Simulation summary

We ran optB88-vdW//rev-vdW-DF2 on Mo(PF2)(PF3)2(ads) → Mo(PF3)2(ads) + PF2(ads) on Mo(110) (remark: this method puts whole depositions too far uphill) and found that its surface reaction energy ΔE, each adsorbate in its own cell is -1.02 eV.
We ran r²SCAN-D4//ωB97X-D3(BJ) on the gas-phase ion-pair formation e⁻ + Ga(iPr)3 → Ga(iPr)2⁺ + iPr⁻ + e⁻ (remark: not checked against measurements) and found that its thermochemical threshold at 0 K is 8.59 eV.
When CH2CHCC* dissociation to CHCHCC* + H* at the (10-15) surface of ruthenium is calculated with harmonic transition-state theory on r²SCAN+rVV10//rev-vdW-DF2 (remark: the same calculation in rev-vdW-DF2 missed its lab check on barriers), the log10 of the rate constant of the forward reaction in s⁻¹ at 200 °C is 8.5, the log10 of the rate constant of the forward reaction in s⁻¹ at 300 °C is 9.3, the log10 of the rate constant of the forward reaction in s⁻¹ at 400 °C is 9.9 and the log10 of the reverse rate constant in s⁻¹ at 300 °C, per site at unit coverages is 7.6.
When the band of the Si-H stretch of SiH3 bonded to Ge (2 modes per cell) at the reacting site after the step SiH4(g) → SiH3* + H* (at two bonded surface atoms (bare Ge and bare Ge)) on otherwise H-covered Si(110) (1.3 nm² cell) is calculated with r²SCAN+rVV10 (remark: the product may have lower forms), the min. harmonic freq. in the band is 2197 cm^-1, the position of the band's highest-lying mode in the harmonic approximation is 2214 cm^-1, the harmonic vibrational frequency for an electric field normal to the surface is 2197 cm^-1 and the ν̃_harm for in-plane polarised light is 2213 cm^-1.
When an O atom (bonded to 2 In and 1 Ga at 1.83 to 2.15 Å) in a-InGaZnO4 model prepared by cooling at 3 K/ps (sample 7, generated by quenching, no defect introduced) is calculated with HSE06 on r²SCAN geometries (remark: such values missed their lab check; a learned potential made the glass), the oxygen-17 quadrupolar coupling C_Q is 4.86 MHz.
We ran r²SCAN+rVV10 on a slab model of the orthorhombic Pca21 ZrO2 (111) surface (free-standing, 8 cation layers) (in-plane variable-cell relaxation, area A taken as cut, bare surfaces, polar axis ∥ [001]) (remark: not checked against measurements) and found that its lower principal in-plane strain from the bulk's lattice (positive if tensile) is -0.85 % and its higher principal in-plane strain from the bulk's lattice (positive if tensile) is -0.24 %.
We ran r²SCAN+rVV10 on rev-vdW-DF2 geometries on an ordered monolayer of the phosphonic acid C6H7O3P (R-PO(OH)2 → RPO3H* + ½ H2, R = phenyl) on unmodified copper (100) (Γ = 5.26 molecules nm⁻², 2/cell) (remark: this kind of calculation missed its lab check; such changes were mostly too negative; a proton has passed between the heads, so the equation gives their average form) and found that its work function shift ΔΦ on coating is -1.70 eV.
When Be-doped monoclinic ZrO2 (P21/c) with Be on 3.12% of cation sites and charge-compensating vacancies on 1.56% of O sites (epitaxial constraint: polar phase (111), biaxial strain 0%, orientation of lowest energy for this phase, 1 SQS, Zr31BeO63) is calculated with r²SCAN+rVV10 (remark: the monoclinic phase is strongly distorted), the volume per cation is 35.39 Å^3 and the average in-plane stress (positive = tensile, negative = compressive) is 3.9 GPa.
We ran r²SCAN on a silicon self-interstitial in zinc-blende SiGe (space group F-43m) (an ordered alloy, charge +2, Td symmetry, local vibrational mode: the highest of 2 found about its light atoms, mostly of atoms other than the defect's Si, 3-fold degenerate) (remark: further local modes may be missing) and found that its harmonic frequency is 420 cm^-1 and its vibrational wavenumber in the harmonic approximation using a cell with 64 sites and a single k point is 426 cm^-1.
We ran RPBE//rev-vdW-DF2 on CO2* dissociation to CO* + O* at the (111) surface of rhodium and found that its apparent activation energy relative to the gas-phase reactant is 1.08 eV.
When an As3≡Ga• dangling bond near the Al2O3/In0.5Ga0.5As(110) interface (0.8 Å into In0.5Ga0.5As from interface 2, bottom In0.5Ga0.5As (110) face / Al2O3) is calculated with HSE06 (remark: one site in one model; one charge is only metastable; this method failed its lab check on Si and SiC), the defect transition level (+1/0) above E_V of In0.5Ga0.5As is 1.23 eV, the E_C − E_t (+1/0, In0.5Ga0.5As) is -0.71 eV, the E(+1/0) − E_V, with E_V of amorphous Al2O3 is 4.51 eV, the E_CBM(a-Al2O3) − ε(+1/0) is 0.93 eV, the defect transition level (0/-1) above E_V of In0.5Ga0.5As is 1.24 eV and the E_C − E_t (0/-1, In0.5Ga0.5As) is -0.72 eV.
When an O atom (bonded to 2 Ga; to 3 Ga without the defect; 1.43 Å from the defect) at interstitial H (charge -1; as a hydroxyl; nearest metals Ga at 2.5 Å, Ga at 2.6 Å, Ga at 2.6 Å, Ga at 2.7 Å and Ga at 3.0 Å) in amorphous Ga2O3 is calculated with HSE06 on r²SCAN geometries (remark: such values missed their lab check; a learned potential made the glass; metals trap two of the electrons, and in HSE06 such forms are almost never as stable as charge +1), the oxygen-17 quadrupolar coupling C_Q is -5.81 MHz.
When an O atom (neighbours Zn at 1.98 Å (which has 4 O), Ga at 2.01 Å (5 O), In at 2.14 Å (5 O), In at 2.37 Å (4 O); 2.31 Å from the defect) at an O vacancy holding one H (charge -1; as H on metal; the missing O was bonded to 2 In and 2 Zn; nearest metals In at 1.3 Å, In at 1.7 Å, In at 2.8 Å, Zn at 3.8 Å and Ga at 3.8 Å) in amorphous In-Ga-Zn oxide (In:Ga:Zn = 3:1:2) is calculated with r²SCAN ΔSCF (remark: not checked against measurements; a learned potential made the glass; metals trap two of the electrons, and in HSE06 such forms are almost never as stable as charge +1; without the cell's charged background, about 0.2 eV higher per unit of positive charge), the ΔE_B(O 1s) with respect to the pristine-film O average is -0.86 eV.
When the reaction 1/2 Cl2(g) → Cl(surface) on Cl-adsorbed Ni(111) (θ = 6.4 Cl/nm², initially adsorbate-free surface) (simulation cell with a 0.62 nm² cross-section parallel to the surface) is calculated with r²SCAN+rVV10 (remark: this method missed its lab check), the mean ΔE_rxn from zero up to this coverage is -2.56 eV and the mean differential reaction energy over the coverage step from 4.8 per nm² to this coverage is -2.50 eV.
When the Ne–Cl pair (neutral atoms, isolated) (lowest state found, referenced to the free atoms) is calculated with scalar-relativistic Hartree-Fock (remark: not checked against measurements), the interaction energy at a separation of 2.6 Å is 0.126 eV and the interaction energy at a separation of 2.8 Å is 0.057 eV.
When CH3CH2CH2CH2* dissociation to CH3CH2CHCH2* + H* at the (111) surface of iridium is calculated with rev-vdW-DF2 (remark: this method missed its lab check), the barrier height from the adsorbed reactant to the transition state is 0.43 eV.
We ran HSE06 on r²SCAN geometries on an O atom (bonded to 1 In and 2 Ga at 1.83 to 2.09 Å) in amorphous 2:3:1 indium-gallium-zinc oxide (sample 1, generated by quenching, no defect introduced) (remark: such values missed their lab check; a learned potential made the glass) and found that its oxygen-17 quadrupolar coupling C_Q is 4.71 MHz.
When a Cl atom (bonded to Hf; accepting an H bond from O; one of 4 alike) of intact adsorbed HfCl4 on a-SiO2 functionalized with OH at 4.1 groups/nm² (at a coverage of 0.69/nm²) is calculated with HSE06 ΔSCF on r²SCAN+rVV10 geometries (remark: its lab check passed, but had no case like this; one small patch, and a learned potential made the glass; the surface is metastable, as it has a lower form), the Cl 2p3/2 core ionization energy (relative to the vacuum level of the surface with no adsorbate, calibrated using one experimental peak) is 204.17 eV.
We ran LC-ωPBE-D3(BJ)/SMD//B3LYP-D4 with no outer waters on the aqueous conversion of [Cu(CHN4)(H2O)4]⁺ (square pyramidal, doublet, ligand bound by 1 ring N) to [Cu(CHN4)(H2O)3]⁺ (square planar, doublet, ligand bound by 1 ring N) (balanced by liquid water; ligand, in any protonation state: tetrazolate) (remark: not checked against measurements) and found that its standard Gibbs free energy change at 25 °C is 10.2 kJ mol⁻¹.
We ran PBEsol (partly with r²SCAN force constants) + T-matrix and Boltzmann transport on antimony substituting for phosphorus in zinc-blende BP (space group F-43m) (neutral charge state, defect density 1×10²⁰ cm⁻³) (remark: the same calculation in r2SCAN missed its lab check) and found that its average phonon-defect scattering rate at 1.5 THz due to force-constant changes only is 0.0041 ns⁻¹, its average phonon-defect scattering rate at 2 THz due to force-constant changes only is 0.013 ns⁻¹, its average phonon-defect scattering rate at 3 THz due to force-constant changes only is 0.075 ns⁻¹, its average phonon-defect scattering rate at 4 THz due to force-constant changes only is 0.33 ns⁻¹, its average phonon-defect scattering rate at 6 THz due to force-constant changes only is 6.5 ns⁻¹ and its average phonon-defect scattering rate at 8 THz due to force-constant changes only is 27 ns⁻¹.
When the reaction cyclo[CH2CHCHCHCHCH]* → C6H6* + H* on Si-terminated hexagonal MoSi2(10-11) is calculated with rev-vdW-DF2, the carbon-hydrogen distance in the activated complex (bond being broken) is 1.63 Å, the ν_imag of the transition state (magnitude, slab frozen) is 607 cm^-1, the q_ads(TS), net Bader charge is -0.61 e and the E_ZPE(TS) − E_ZPE(IS) is -0.17 eV.
When (001) surface of hydroxylated monoclinic HfO2, 7.6 bridging OH groups per nm², following adsorption of 0.9 HCl per nm² (simulation cell with a 1.05 nm² cross-section parallel to the surface) is calculated with r²SCAN+rVV10 (remark: from a provisional projection), the bond-averaged H-O ICOHP for added H atoms with O coordination number 1 is -9.19 eV and the ICOBI bond index of the H–O bonds, averaged over added H with O coordination number 1 is 0.75.
We ran r²SCAN on cubic GaAs (space group F-43m) (relaxed [111] tensile loading at a fixed hydrostatic pressure of 8 GPa, with the pressurized crystal as the stress and strain reference) and found that its transverse strain ε_⊥ orthogonal to [1-10] and the load under an applied tensile strain of 15% is -2.5 %, its transverse strain ε_⊥ orthogonal to [1-10] and the load under an applied tensile strain of 17.5% is -2.7 %, its transverse strain ε_⊥ orthogonal to [1-10] and the load under an applied tensile strain of 20% is -2.8 %, its transverse strain ε_⊥ orthogonal to [1-10] and the load under an applied tensile strain of 21.4% is -2.9 %, its transverse strain ε_⊥ orthogonal to [1-10] and the load under an applied tensile strain of 22.5% is -3.0 % and its transverse strain ε_⊥ orthogonal to [1-10] and the load under an applied tensile strain of 23.8% is -3.0 %.
When polar orthorhombic Hf0.5Zr0.5O2 with Ce substituting for 6.25% of the cations ((111) thin film, in-plane biaxial strain +2%, one Hf15Zr15Ce2O64 quasirandom supercell, homogeneous ferroelectric switching along the polar/spacer layer-exchange path) is calculated with r²SCAN (remark: not checked against measurements), the end-point energy difference of the switching path (final minus initial) at fixed dopant arrangement is 0.2 meV per formula unit and the half the switched polarization along c is 43.9 μC cm⁻².